Simulation summary

r2SCAN predicts that Th4As3P [Im-3m] (remark: doubtful: the cell and its end members may not have kept one structure) has a mixing energy relative to ThP and ThAs in the Pm-3m structure of 8.171 meV atom⁻¹.